Simulation summary

amorphous SiO<sub>2</sub> with a surface OH density of 4.1 nm⁻², band of the O-H stretch of hydrogen-bonded OH bonded to Si (the highest in wavenumber of 3 such; one mode per cell) at the reacting site after the step O-H* + SiMe3(OEt) → O-SiMe2(OEt)* + CH4, 1.5 nm² cell; rev-vdW-DF2 (remark: not checked against measurements; one small patch, and a learned potential made the glass; the product may have lower forms); absolute IR intensity A per cell (E-field perpendicular to the surface): 10 km/mol
Si(100)-(2×1), with one H on each dimer atom, band of the wag of CH2 bonded to C and N (mixed with the umbrella of CH3 bonded to C; one mode per cell) at the reacting site after the step Si-H* + Hf(NEtMe)4 → Si-NEtMe* + HfH(NEtMe)3, 1.2 nm² cell; r2SCAN+rVV10 (remark: not checked against measurements; the product may have lower forms); absolute IR intensity A per cell (E-field perpendicular to the surface): 1.7 km/mol